Calculated properties

LAK ΔSCF on r2SCAN geometries predicts that an O atom (neighbours Ga at 1.86 Å (which has 4 O), Zn at 1.99 Å (4 O), In at 2.13 Å (5 O); 1.7 Å from the defect) at an O vacancy (charge +2; the missing O was bonded to 1 In, 1 Ga and 1 Zn; nearest metals Zn at 2.0 Å, In at 2.3 Å, Ga at 2.9 Å, Zn at 3.2 Å and Ga at 3.3 Å) in amorphous InGaZnO4 of low density (4.75 g/cm³) (remark: not checked against measurements; a learned potential made the glass; without the cell's charged background, about 0.2 eV higher per unit of positive charge) has an O 1s core-level binding energy shift relative to the O average in the defect-free film of 0.50 eV.